Simulation summary

Calculations on the elementary step CHCC* + * → CH* + C2* on Mo(110) with harmonic transition-state theory on RPBE//rev-vdW-DF2 yield a log10 of the forward rate constant in s⁻¹ (200 °C) of 8.3, a log10 of the forward rate constant in s⁻¹ (300 °C) of 9.2, a log10 of the forward rate constant in s⁻¹ (400 °C) of 9.8 and a log10 of the backward rate constant in s⁻¹ (300 °C, per site at unit coverages) of 1.0.
With scalar-relativistic r²SCAN, we obtain for a neutral P atom interacting with a neutral Kr atom in vacuum (lowest of the calculated electronic states) a highest occupied orbital energy (0.5 Å apart) of -2.47 eV, a highest occupied orbital energy (0.6 Å apart) of -3.68 eV, a highest occupied orbital energy (0.7 Å apart) of -3.53 eV, a highest occupied orbital energy (0.8 Å apart) of -3.57 eV, a highest occupied orbital energy (0.9 Å apart) of -2.63 eV and a highest occupied orbital energy (1 Å apart) of -2.90 eV.
Calculations on the tetragonal polymorph of Hf₀.₅Zr₀.₅O₂ (P42/nmc) with tin replacing 6.25% of the host cations (coherent with the (111) plane of the polar phase at 0% biaxial strain, in its own most stable orientation, one SQS supercell (Hf₁₅Zr₁₅Sn₂O₆₄)) with r²SCAN+rVV10 (remark: this method missed its lab check) yield a mean static permittivity (at fixed strain) of 68.6, a static permittivity normal to the film (at fixed strain, with its fourfold axis at about 55° to the film's normal) of 78.6, a lowest principal static permittivity (at fixed strain) of 17.5, a middle principal static permittivity (at fixed strain) of 79.0 and a highest principal static permittivity (at fixed strain) of 109.2.
With r2SCAN, we obtain for a Ga atom (bonded to 4 O; 2.97 Å from the defect) at interstitial H (charge -1; as H on metal; nearest metals Ga at 1.6 Å, Zn at 2.0 Å, Ga at 2.6 Å, Ga at 2.9 Å and Ga at 3.0 Å) in amorphous In-Ga-Zn-O (In:Ga:Zn = 1:3:2) (remark: not checked against measurements; a learned potential made the glass; usually not the lowest form at this charge; without the cell's charged background, about 0.2 eV higher per unit of positive charge; with the core hole its sign may differ) an initial-state Ga 1s binding-energy shift (relative to its element's mean in the defect-free film) of -0.11 eV and an initial-state Ga 1s binding-energy shift (relative to the same atom without the defect) of 0.01 eV.
With DD-PBE0, we obtain for O interstitial in amorphous In₂O₃ (at a site where it rests at charge 0 as a peroxide ion, with O bonded to In at 2.23 Å, In at 2.31 Å, In at 2.49 Å, and O bonded to In at 2.16 Å, In at 2.43 Å, Fermi level at the conduction band minimum, against ½O2) (remark: a learned potential made the glass; not checked against measurements, and a related check on crystals missed; one site in one model) a formation energy (charge 0) of 1.11 eV and a formation energy (charge -2) of -0.29 eV.
Calculations on the transition state of the gas-phase ligand exchange Ru(acac)2(CO)2 + SiH2Cl2 → Ru(acac)Cl(CO)2 + SiH2ClOC(CH3)(CHC(CH3)(O)) (singlet path; acac: acetylacetonate) with ωB97X-V yield a Ru-O distance (breaking bond) of 2.12 Å, a Ru-O Mayer bond order (breaking bond) of 0.47, a Si-Cl distance (breaking bond) of 2.31 Å, a Si-Cl Mayer bond order (breaking bond) of 0.72, a Ru-Cl distance (forming bond) of 3.08 Å and a Ru-Cl Mayer bond order (forming bond) of 0.24.
With RPBE on r²SCAN geometries, we obtain for ruthenium impurity atoms dissolved in hexagonal vanadium mononitride [P6̄m2, #187] (chemical potentials bounded by the elemental phases or spontaneous vacancy formation, competing compounds not considered) (remark: the same calculation in r2SCAN missed its lab check) an equilibrium activation energy of diffusion by V vacancies, from its most stable site (V-rich) of 6.29 eV and an equilibrium activation energy of diffusion by V vacancies, from its most stable site (N-rich) of 4.34 eV.
Calculations on a Zn atom (bonded to 5 O; 3.88 Å from the defect) at an O vacancy holding one H (charge +1; as H on metal; the missing O was bonded to 3 In and 1 Ga; nearest metals In at 1.9 Å, In at 2.2 Å, In at 2.6 Å, Ga at 2.7 Å and In at 3.8 Å) in amorphous In-Ga-Zn-O (In:Ga:Zn = 3:2:1) with HSE06 on r²SCAN geometries (remark: such values missed their lab check; a learned potential made the glass) yield a quadrupole coupling C_Q of ⁶⁷Zn of -23.7 MHz.
With scalar-relativistic CCSD(T), we obtain for an isolated pair of neutral Ne and Cs atoms (lowest electronic state found, head-on collision, by centre-of-mass energy) (remark: not checked against measurements; the basis may hold a barely bound electron too tightly) a distance of closest approach (at 3000 eV) of 0.3393 Å.
With ωB97M-V//ωB97X-D3(BJ), we obtain for gaseous CF3CO (name: trifluoroacetyl radical) (remark: not checked against measurements) a vertical ionization energy of 10.00 eV, a vertical electron affinity of 0.99 eV and an anion vertical detachment energy of 2.08 eV.
With r2SCAN, we obtain for an O atom (bonded to 2 In, 1 Ga and 1 Zn at 1.90 to 2.23 Å) in amorphous InGaZnO4 (cooled at 270 K/ps) (defect-free, quenched sample 1) (remark: such values missed their lab check; a learned potential made the glass) a quadrupole coupling C_Q of ¹⁷O of 2.23 MHz and a field-gradient asymmetry η of 0.76.
Calculations on Ti(NMe2)4 adsorbed on Si(111), with one H on each top Si atom (not dissociated, surface concentration 0.87E14 cm-2) with r²SCAN+rVV10 yield a shortest nonbonded distance from adsorbate H to surface H of 2.26 Å and a largest change in Ti-N bond length on adsorption of 0.016 Å.
Calculations on a neutral Ti atom interacting with a neutral Se atom in vacuum (lowest-energy state found, with respect to the isolated atoms) with scalar-relativistic MP2 (remark: not checked against measurements) yield an interaction energy (1.3 Å apart) of 29.50 eV, an interaction energy (1.4 Å apart) of 17.83 eV, an interaction energy (1.5 Å apart) of 9.713 eV, an interaction energy (1.6 Å apart) of 4.332 eV, an interaction energy (1.8 Å apart) of -1.311 eV and an interaction energy (2 Å apart) of -3.329 eV.
With rev-vdW-DF2, we obtain for the dissociation of adsorbed RuO₂ into adsorbed RuO and O on CO-precovered Ru(0001) (3.9 CO per nm²) (1.02 nm² surface supercell) (remark: this method missed its lab check on clean surfaces' barriers; the clean surface was searched harder than the layer) an energy of the transition state less that on the clean surface, both relative to the gas of 0.52 eV.
With rev-vdW-DF2 on r²SCAN+rVV10 geometries, we obtain for the reaction Si-C + H2O → Si-OH + H-C of one molecule with one Si-C bond in organosilicate glass (SiCOH) with CH2 as a quarter of its bridges (modelled as Si32C16O48H32) (at the bond with the lowest transition state found) (remark: barely checked against measurements; the glass is a bond-switching model; probably about 0.2 eV too low, to judge by coupled cluster on molecules) an activation barrier (from the molecule's lowest state beside the bond) of 2.03 eV.
With harmonic transition-state theory on optB88-vdW//rev-vdW-DF2, we obtain for the reaction Ta((CH3)3CN)(CH3NCH2)(N(CH3)2)2* → Ta((CH3)3CN)(N(CH3)2)2* + CH3NCH2* on Al-terminated Al3Ta(110) (remark: the same calculation in rev-vdW-DF2 missed its lab check on barriers; the saddle has no imaginary mode on a rigid slab) a log10 of the forward rate constant in s⁻¹ (200 °C) of 2.4, a log10 of the forward rate constant in s⁻¹ (300 °C) of 4.5, a log10 of the forward rate constant in s⁻¹ (400 °C) of 5.9 and a log10 of the backward rate constant in s⁻¹ (300 °C, per site at unit coverages) of 5.4.
With transition-state theory on rev-vdW-DF2//r²SCAN+rVV10, we obtain for the ligand transfer F* + SiHCl(CH3)2 → Cl* + SiHF(CH3)2, which hands Cl to a top Al atom (originally bonded to 5 F) on α-AlF3(01-12) at its fivefold site (1.92 nm² cell) (remark: r2SCAN+rVV10 missed its lab check on barriers; the products lie above the transition state) a log10 of the rate of crossing the barrier in s⁻¹ (from the gas at 1 Torr, per free site, 150 °C) of 2.8, a log10 of the rate of crossing the barrier in s⁻¹ (from the gas at 1 Torr, per free site, 250 °C) of 2.3, a log10 of the rate of crossing the barrier in s⁻¹ (from the gas at 1 Torr, per free site, 350 °C) of 1.9, a log10 of the rate constant of crossing the barrier in s⁻¹ (from the adsorbed state, 150 °C) of 4.9, a log10 of the rate constant of crossing the barrier in s⁻¹ (from the adsorbed state, 250 °C) of 6.3 and a log10 of the rate constant of crossing the barrier in s⁻¹ (from the adsorbed state, 350 °C) of 7.2.
Calculations on polar orthorhombic (Pca21) Hf0.5Zr0.5O2 with Mo on 12.5% of the cation sites and compensating vacancies on 6.25% of the cation sites (stress-free, one quasi-random Zr14Hf12Mo4O64 cell) with r²SCAN+rVV10 yield a density of 7.304 g/cm³ and an effective polar phonon frequency of 284 cm-1.
Calculations on the gas-phase dissociative ionization e⁻ + NEtMe → NEt + CH3⁺ + 2 e⁻ (parent molecule: ethylmethylaminyl radical) with ωB97M-V//ωB97X-D3(BJ) (remark: not checked against measurements) yield a thermochemical threshold energy at 0 K of 12.88 eV.
With HSE06, we obtain for a regular In-O bond near the interface of amorphous Al2O3 on amorphous InGaZn4O7 (2.0 Å into the amorphous InGaZn4O7 from interface 2, total charge 0, reaction: among the atoms of In-O + HF, a step that breaks In-O, Zn-F, Zn-O, Zn-O, O-H and Al-O and forms In-F, Zn-O, Zn-O, Zn-F, O-Al, Al-O and O-H) (remark: one path at one site in one model; a more direct path may be much lower; not checked against measurements) a forward barrier of 0.51 eV and a reverse barrier of 1.18 eV.
With rev-vdW-DF2, we obtain for atomic Ru adsorbed on Al-terminated RuAl(100) precovered with 9.3 Al per nm² (1.07 nm² surface supercell) a net Bader charge on the adsorbate of -2.45 e, a work function change on adsorption of 0.08 eV and a highest harmonic wavenumber of the adsorbate of 178 cm-1.
Calculations on an As dangling bond (backed by one Al, one Ga and one In) with added Cl near the interface of Al2O3 on As-terminated In0.5Ga0.5As(001) (bottom As-terminated (001) In₀.₅Ga₀.₅As/Al₂O₃ interface #2, site 0.8 Å into In₀.₅Ga₀.₅As) with HISS (remark: one site in one model; a lower structure may be missing; the passivant doesn't stay bonded at the defect; includes a wider rearrangement of the stack; the defect moves or rebonds away from this site; the same calculation in HSE06 missed its lab check) yield a transition level above valence band of In0.5Ga0.5As (-1/-2) of 0.33 eV.
Calculations on an O atom (bonded to 2 In and 1 Zn at 1.88 to 2.15 Å) in amorphous In-Ga-Zn-O (In:Ga:Zn = 2:1:2) (quenched sample no. 1, free of defects) with HSE06 on r²SCAN geometries (remark: such values missed their lab check; a learned potential made the glass) yield a quadrupole coupling C_Q of ¹⁷O of 6.02 MHz.
With RPBE + transition-state theory with r²SCAN vibrations, we obtain for tetragonal diplatinum silicide [I4/mmm, #139] (Si-rich by 0.2 at.%) (remark: the same calculation in r2SCAN missed its lab check on diffusion in compounds; a lower path may exist) a Arrhenius activation energy at 300 °C of the net-transport (not tracer) diffusivity of Pt (along c) of 0.95 eV, a log10 of the net-transport (not tracer) diffusivity of Pt in cm²/s at 100 °C (along c) of -17.9, a log10 of the net-transport (not tracer) diffusivity of Pt in cm²/s at 300 °C (along c) of -13.3 and a log10 of the net-transport (not tracer) diffusivity of Pt in cm²/s at 400 °C (along c) of -12.1.
Calculations on a free-standing wire, 0.64 nm across and running along [100], of orthorhombic platinum monosilicide [Pnma, #62] (wire stoichiometry Pt₆Si₆, 12 atoms in the 1D unit cell) with r2SCAN (remark: partly reconstructed from the ideal cut) yield a mean change in bond length on relaxing from the ideal cut of -3.1 % and a largest distance between nuclei across the wire of 5.0 Å.
Calculations on an O atom (neighbours Zn at 1.92 Å (which has 4 O), In at 2.12 Å (5 O), In at 2.14 Å (6 O), In at 2.56 Å (6 O)) in amorphous In-Ga-Zn oxide (In:Ga:Zn = 2:1:1) (defect-free, quenched sample 2) with r²SCAN ΔSCF (remark: not checked against measurements; a learned potential made the glass) yield a core-level O 1s binding-energy shift (relative to its element's mean in the defect-free film) of -0.20 eV.
Calculations on the reaction RuO4 → RuO3* + O* at a full inhibitor layer of HCOOH (bound by HCOOH → CHO2* + ½ H2; 6.7 per nm²), less one molecule per cell, on bare Cu(111) slab (supercell area 1.48 nm², p_gas = 10 Pa) with transition-state theory on optB88-vdW//r²SCAN+rVV10 (remark: not checked against measurements; from a constrained structure, not a true saddle; its electronic state is in doubt; the inhibitors move aside, over an unknown barrier; with estimated vibrations) yield a Arrhenius activation energy of the reaction from the adsorbed state (250 °C) of 1.04 eV, a log10 of the rate constant of the reaction from the adsorbed state in s⁻¹ (250 °C) of 3.1, a log10 of the reverse rate constant in s⁻¹ (250 °C) of 2.8 and a log10 of the forward rate per site in s⁻¹, ignoring the reverse reaction (250 °C) of 3.1.
Calculations on Ta/N co-doped SrHfO₃ perovskite (1 Ta replacing Hf and 1 N replacing O per 8 f.u.) (space group P1, fully optimized lattice, most stable atomic arrangement found) with r²SCAN+rVV10 (remark: not checked against measurements) yield a mean bond length of Sr of 2.702 Å, a shortest bond of Sr of 2.492 Å, an effective coordination number of Sr of 8.5, a largest displacement of Sr from its ideal site of 0.17 Å, a mean bond length of Hf of 2.078 Å and a shortest bond of Hf of 2.060 Å.
With optB88-vdW//rev-vdW-DF2, we obtain for TiNF₃* dissociation into TiF₃* and N* on the N/Ti-terminated TiN(100) surface (remark: this method puts whole depositions too far uphill) a reaction energy (each species adsorbed separately) of 2.74 eV.
Calculations on B_Si in β-trisilicon tetranitride [P6₃/m, #176] (charge state -1, free-carrier scattering neglected, defect concentration 1 × 10²⁰ cm⁻³, directionally averaged) with HSE06 (partly with r²SCAN force constants) + T-matrix and Boltzmann transport (remark: the same calculation in r2SCAN missed its lab check on dopants that give free carriers; the defect's scattering is probably a little low; this method makes the pure crystal's conductivity far too high) yield an added thermal resistivity at 300 K of 1.0 m K/kW.
Calculations on the decomposition of adsorbed SiCl₂ to adsorbed SiCl and adsorbed Cl on silicon-terminated TiSi(210) (indexed with b < c < a) with harmonic transition-state theory on optB88-vdW//rev-vdW-DF2 (remark: the same calculation in rev-vdW-DF2 missed its lab check on barriers) yield a log10 of the forward rate constant in s⁻¹ (200 °C) of 11.8, a log10 of the forward rate constant in s⁻¹ (300 °C) of 12.0, a log10 of the forward rate constant in s⁻¹ (400 °C) of 12.1, a log10 of the backward rate constant in s⁻¹ (300 °C, per site at unit coverages) of 11.2 and a log10 of the reaction probability per collision from the gas (300 °C) of 0.0.
Calculations on Bi_Ga in beta-gallia (4i site, CN = 6 (O), mean d = 2.00 Å) with HSE06 (remark: a charge may not be stable) yield an emission width at 300 K (electron capture at charge +1) of 0.68 eV.